Simulation summary

HSE06 predicts that interstitial H (charge 0; as H on metal; nearest metals Zn at 1.8 Å, Ga at 2.2 Å, Zn at 2.4 Å, Zn at 2.6 Å and Ga at 2.7 Å) in amorphous InGaZnO4 quenched at 3 K/ps (remark: not checked against measurements; a learned potential made the glass) has a formation energy of this charge state above the mean of its two neighbours, positive if never stable, hydride only at -1 of 2.01 eV. RPBE on rescaled PBEsol geometries predicts that an isolated 1.1 nm thick (110) slab of cubic Ni [#225] (9 atomic layers, 300 K, current along [1-10]) (remark: not checked against measurements) has a G_ball/W (ΔEF = -0.2 eV) of 19.1 G₀/nm, a G_ball/W (ΔEF = -0.1 eV) of 20.1 G₀/nm, a G_ball/W (ΔEF = +0.1 eV) of 23.3 G₀/nm and a G_ball/W (ΔEF = +0.2 eV) of 21.3 G₀/nm. binary-encounter-Bethe (BEB) theory on Hartree-Fock orbitals with an ωB97M-V threshold predicts that gaseous BBr3(CO) (name: tribromo(carbonyl)boron) (remark: this method missed its lab check) has a peak value of the total electron ionisation cross-section Q_ion of 15.5 Å². r2SCAN+rVV10 predicts that the etch step F2(g) → 2 F (together on the site's own Sn), with the surface's Si-Sn parted, and Si-F formed, and Sn-F parted (the first reaction of F2 near the Sn-Si dimer bond of (*Si)2(*SiF)SnF; Sn in place of the reacting Si atom) on F-terminated Si(100)-(2×1) (one F per dimer atom) (1.18 nm² cell) (remark: not checked against measurements) has an E_ads of the reactant (negative if bound) of -0.21 eV and an energy of reaction (infinitely separated reactants to product) of -6.51 eV. optB88-vdW//rev-vdW-DF2 predicts that the reaction CH3OH* → CH3* + OH* on Ru(0001) precovered with 1.3 hfac per nm² (1.59 nm² cell, hfac: hexafluoroacetylacetonate) (remark: the same calculation in rev-vdW-DF2 missed its lab check on clean surfaces' barriers; the barrier may be too high, as the path starts above the reactants' lowest state) has an Ea from the adsorbed reactant of 2.03 eV, an Ea,rev (from separately adsorbed products) of 2.65 eV and a saddle-point energy with respect to the gaseous reactant of 0.79 eV. BEEF-vdW on rev-vdW-DF2 geometries gives an ordered monolayer of the carboxylic acid C3H6O2 (R-COOH → RCOO* + ½ H2, R = ethyl) on unmodified platinum (111) (3.75 molecules per nm², 1 per cell) (remark: not checked against measurements) a SAM formation energy per molecule vs the unfunctionalized surface and gas-phase precursor (negative if exothermic) of -0.07 eV and a work function of the bare surface of 5.93 eV. r2SCAN on r2SCAN+rVV10 geometries predicts that a surface Ge atom (bonded to 3 Ge, and to Cl of the adsorbate; 1.7 Å below the adsorbate-free surface's top heavy atom) beside reacted ZrCl4 (split into Cl3HOZr (with OH from the slab, on O) and Cl (on Ge)) on dimerized Ge(100) (2×1) fully covered by OH/H pairs, one per dimer, with the OH groups in line along one side of the row (coverage 0.78 per nm²) (remark: other products may be lower) has a ground-state partial charge on Ge from Bader analysis of 0.43 e and a Bader charge of Ge with the core hole (hole charge included) of 0.17 e. r2SCAN gives Pd in an interstitial position in orthorhombic Ta3N5 a distance between Pd and its nearest neighbor N in the +2 charge state of 2.10 Å and a distance between Pd and its nearest neighbor N in the 0 charge state of 2.12 Å. transition-state theory with Eckart tunneling on ωB97M-V//ωB97X-D3(BJ) gives the metathesis reaction HfI4 + SiH2Cl2 → HfHI3 + SiHCl2I in the gas phase (remark: not checked against measurements) a log10 of the high-pressure-limit rate constant (cm³ molecule⁻¹ s⁻¹) at 100 °C of -29.4, a log10 of the high-pressure-limit rate constant (cm³ molecule⁻¹ s⁻¹) at 200 °C of -26.4, a log10 of the high-pressure-limit rate constant (cm³ molecule⁻¹ s⁻¹) at 300 °C of -24.3 and a log10 of the high-pressure-limit rate constant (cm³ molecule⁻¹ s⁻¹) at 400 °C of -22.9. r2SCAN gives the recoil ejection of AlF3 from the surface of fluorinated (1-102) surface of α-Al2O3, with 8.2 terminal and 8.2 bridging F per nm² (kick along the outward normal to the group AlF3 as a whole with ligands that it shared with its neighbours, which has 3 Al-O and 4 F-Al bonds to the surface and whose Al lies 1.57 Å below the highest atom, 1.22 nm² cell at 0 K) (remark: not checked against measurements) an energy to remove a neutral AlF3 fragment to infinity without any relaxation of 11.35 eV. r2SCAN gives a native O interstitial in MgO (charge 0, D3d symmetry, local vibrational mode: the only one, mainly a stretch of O-O) (remark: its lab check passed, but had no case like this) a change in harmonic vibrational frequency upon ¹⁸O labeling of the ¹⁶O atom of the defect of -30.7 cm-1 and a change in harmonic vibrational wavenumber when one ¹⁶O located 1.42 Å from the defect's oxygen is replaced by ¹⁸O of -30.7 cm-1. r2SCAN+rVV10 predicts that the initially bare amorphous HfO2 surface at an adsorbed HF coverage of 15.1 nm⁻² (1.20 nm² cell) (remark: a rebuilt layer, which a real surface needn't reach; from a provisional projection; one patch of a glass that a learned potential made) has an initial mean ICOHP of the Hf–O back bonds that survive modification, for surface Hf that ends up lifted and bonded to 6 added F of -3.96 eV and an avg. intact Hf-O back-bond ICOHP (after modification, lifted surface Hf bonded to 6 added F) of -4.27 eV. r2SCAN ΔSCF predicts that Li on Zn's site next to interstitial Li in wurtzite ZnO [P63mc] (charge 0, atom: Li with 4 O at 1.82 to 2.04 Å, 1 Li at 2.07 Å and 3 Zn at 2.45 to 2.54 Å, part of the defect) (remark: such values missed their lab check, which had only other elements) has a ΔEB(Li 1s) relative to Li_Zn (q = -1) of 1.16 eV, an initial-state Li 1s binding-energy shift with respect to the Li_Zn defect with charge -1 of 1.43 eV and a final-state component of the Li 1s CLS (vs. Li_Zn with q = -1) of -0.27 eV. rev-vdW-DF2 predicts that Al(N(CH3)2) adsorbed on Al/Rh-terminated RhAl(110) precovered with 5.9 P per nm² (1.01 nm² cell) (remark: the surface itself rearranges) has a shortest adsorbate-to-substrate Al–P bond distance of 2.36 Å, a shortest adsorbate-to-substrate Al–Rh bond distance of 2.58 Å, a shortest adsorbate-surface Al-Al bond length of 2.67 Å, a shortest adsorbate-to-substrate N–Al bond distance of 2.09 Å, a length of the Al–N bond in the adsorbed state of 1.91 Å and a length of the C–N bond in the adsorbed state of 1.48 Å. HSE06 on r2SCAN geometries predicts that an O atom (bonded to 2 In and 1 Ga; 3.71 Å from the defect) at interstitial H (charge +1; as a hydroxyl; nearest metals In at 2.6 Å, Ga at 2.6 Å, In at 2.7 Å, In at 2.8 Å and In at 3.5 Å) in amorphous In-Ga oxide (In:Ga = 2:1) (remark: such values missed their lab check; a learned potential made the glass) has a C_Q (e²qQ/h) of ¹⁷O of 6.04 MHz. HSE06 predicts that a complex of a substitutional Mg impurity at the In site and a substitutional Se impurity at the P site in InP (in its lowest form at each charge) has a change in defect formation energy at -1.5% volumetric strain under hydrostatic deformation, charge state 0 of 23 meV, a change in defect formation energy at +1.5% volumetric strain under hydrostatic deformation, charge state 0 of -24 meV, an E_f(ε) − E_f(0) for charge state q = 0, biaxial strain ε = -2% in the (001) plane, most favorable orientation of 19 meV, an E_f(ε) − E_f(0) for charge state q = 0, biaxial strain ε = +2% in the (001) plane, most favorable orientation of -39 meV, a formation enthalpy change of the defect in charge state 0 with uniaxial loading along [110] to -1% strain, preferred orientation of 4 meV and a formation enthalpy change of the defect in charge state 0 with uniaxial loading along [110] to +1% strain, preferred orientation of -11 meV. r2SCAN ΔSCF on r2SCAN+rVV10 geometries gives an N atom (in C2H7NOSb; bonded to 2 C and Sb; accepting an H bond from O) of the adsorbed product of the step O-Sb(NMe2)2* + H2O → O-Sb(NMe2)(OH)* + HNMe2 (earlier: Sb(NMe2)3 binds at O-H and loses NMe2 as HNMe2) on α-cristobalite SiO2(101) with 4.9 Q³ silanols/nm² (coverage 0.61 per nm²) (remark: not checked against measurements; the product may have lower forms) an initial-state part of the N 1s shift (relative to N bonded to 2 C and Sb in gaseous Sb(NMe2)3) of 1.69 eV. rev-vdW-DF2 on r2SCAN+rVV10 geometries predicts that the reaction P-O + CH3OH → P-OCH3 + H-O of one molecule with one P-O bond in phosphosilicate glass with one P to eight Si (modelled as Si32P4O74) (at one 1.58 Å bond picked for a low transition state, with the attacked P bonded to 4 O, and the leaving O to 1 P and 1 Si at an angle of 137° to the bond) (remark: not checked against measurements; the glass is a bond-switching model) has an E(pre-reaction complex) − E(empty glass) − E(free molecule) of -0.52 eV. DD-PBE0 on HSE06 geometries gives a complex of a substitutional N impurity at the O site and a substitutional N impurity at the O site in anatase TiO2 (charge +1, spin 1/2, about Cs symmetry, nucleus: Ti with 4 O at 1.88 to 1.93 Å and 2 N at 1.93 to 2.09 Å, 2.09 Å from the atom with the most spin) (remark: not checked against measurements; this charge is never the stable one) a ⁴⁷Ti QCC of 37.6 MHz. RPBE on rescaled PBEsol geometries predicts that the open step along [11-2] on the Ti-ended (111) surface of TiN [Fm-3m] (unreconstructed, one layer high, from the vicinal (375) surface with terraces 7.4 Å wide, lowest-energy edge termination in PBEsol at midway chemical potentials, whose least coordinated atom is Ti with 3 neighbours, with 1 more N atom per period than the crystal and its terraces would have) (remark: such dipoles came out smaller than the few measured ones) has a step-induced dipole moment μ per edge repeat (μ > 0 lowers the work function) of 0.879 D. r2SCAN-D4/SMD//B3LYP-D4 predicts that Si–N bond cleavage in SiF3-NHCH3 (a cluster model of SiCN) by H3PO4 in aqueous solution (3 further explicit waters, etchant at 1 mol/L, associative path) (remark: this method missed its lab check; the change with temperature is unreliable; ωB97M-V's Si-N barriers are far below those from measured etch rates) has a decadic logarithm of the Eyring–Polanyi rate per bond in s⁻¹ at 80 °C with etchant at 1 mol dm⁻³ of 3.5 and a decadic logarithm of the Eyring–Polanyi rate per bond in s⁻¹ at 160 °C with etchant at 1 mol dm⁻³ of 5.5. PBEsol gives an isolated Al adatom at an Cu-alloyed A-type step edge on Al(111) (Cu in alternate edge sites) (remark: the same calculation in r2SCAN+rVV10 missed its lab check on metal adatoms; the added element's arrangement is assumed) an E_ads at the step foot (vs. free atom, negative = bound) of -3.674 eV. r2SCAN+rVV10 predicts that a single H atom adsorbed on monolayer hexagonal BN has a shortest distance to an B atom at the most stable adsorption site of 2.61 Å, an adsorption height at the most stable site, measured from the clean surface's topmost atom of 2.60 Å, a Bader partial charge at the energetically preferred site of 0.00 e and a Hirshfeld spin moment (absolute value) of the adsorbed atom at its global-minimum adsorption site of 0.89 μ_B. r2SCAN gives an O atom (bonded to 3 Ga; 3.50 Å from the defect) at interstitial H (charge -1; as a hydroxyl; nearest metals Ga at 2.4 Å, Ga at 2.5 Å, Ga at 2.6 Å, Ga at 2.8 Å and Zn at 3.0 Å) in amorphous Ga-Zn-O with Ga:Zn = 2:1 (remark: not checked against measurements; a learned potential made the glass; metals trap two of the electrons; includes a lasting rearrangement of the glass; without the cell's charged background, about 0.2 eV higher per unit of positive charge; with the core hole its sign may differ) a ΔEB(O 1s, initial state) with respect to the pristine-film O average of 0.28 eV and an O 1s BE shift (initial state only, same atom, defective minus pristine) of -0.53 eV.